Computed values

Compound  Symmetry  Case  lab value  Method  Remark  ΔHf [eV atom⁻¹]
MoWSe4  -  nanosheet  -  DFT (PBEsol)  -  -0.53
hexagonal GaLiC  P63/mmc  -  -  MACE-MPA-0 (machine-learned potential)  -  0.23
epsilon-SnAg3  -  -  formation enthalpy -16.8 kJ/mol (298 K)  MACE-MPA-0 (machine-learned potential)  -  -0.02
trigonal AlIn4BAs6  P3m1  -  -  DFT (PBEsol)  -  -0.01
orthorhombic Cd2Mg2SeTe3  Fmm2  -  -  PET-OMAD-S (machine-learned potential)  -  -0.66
tetragonal YGaN2  P4/mmm  -  -  DFT (PBE)  -  -0.63
tetragonal LuNi2B2C (lutetium nickel borocarbide)  I4/mmm  -  -  DFT-LDA  doubtful: it includes the strain energy of another functional's geometry  -0.55
tetragonal PbF2 (lead difluoride)  P42/mnm  -  PbF2 (phase not stated): formation enthalpy -158.5 kcal/mol (single crystal, 298 K)  DFT (PBE)  doubtful: it includes the strain energy of another functional's geometry  -2.36
tetragonal In4BaSi3  P4/mmm  -  -  PET-MAD-S 1.6 (machine-learned potential)  doubtful: it relaxed to a cell whose proportions differ from the given one's by over 8%  0.00
hexagonal Fe5Si3  P63/mcm  -  formation enthalpy -244.8 kJ/mol  DFT (PBEsol)  doubtful: it includes the strain energy of another functional's geometry  -0.44
hexagonal GaCr4SiC2  P-6m2  -  -  r2SCAN meta-GGA  doubtful: it includes the strain energy of another functional's geometry  -0.01
trigonal SnAuAg2  P3m1  -  -  PET-OMat-S (machine-learned potential)  -  0.03